Computed values

We ran PET-OMAD-S (machine-learned potential) on BaGeSi in R3m and found that its ΔH_f is -0.35 eV/atom.

When ZnHgSTe in R3m is calculated with DFT-LDA (remark: doubtful: it includes the strain energy of another functional's geometry), the ΔH_f is -0.29 eV/atom.

We ran RPBE on cubic dirubidium sulfide and found that its ΔH_f is -0.97 eV/atom. Experimentally, it has a formation enthalpy of -83.2 kcal/mol (298 K).

We ran GGA-PBEsol on BeCrN2 in P63/mmc and found that its ΔH_f is -0.80 eV/atom.

We ran MS2 on InNaH₄ in R3̄m (remark: doubtful: it includes the strain energy of another functional's geometry) and found that its ΔH_f is 0.17 eV/atom.

When Al₂CuCo in P4/mmm is calculated with GGA-PBE, the ΔH_f is -0.39 eV/atom.

We ran DFT-LDA on In₂AsSb in R3m and found that its ΔH_f is -0.14 eV/atom.

When ZrNbCo₄Si₄ in C2/m is calculated with MACE-MPA-0 (machine-learned potential), the ΔH_f is -0.69 eV/atom.

We ran r2SCAN meta-GGA on iron mononitride (FeN) in Fm3̄m (remark: not the ground state; doubtful: it includes the strain energy of another functional's geometry) and found that its ΔH_f is 0.19 eV/atom.

When KSb₂ in Fd3̄m is calculated with r2SCAN meta-GGA (remark: doubtful), the ΔH_f is -0.29 eV/atom.

When Mo7Rh in Amm2 is calculated with MACE-MPA-0 (machine-learned potential), the ΔH_f is 0.23 eV/atom.

We ran GGA-PBE on Al₂ScYO₆ in P3̄m1 and found that its ΔH_f is -3.24 eV/atom.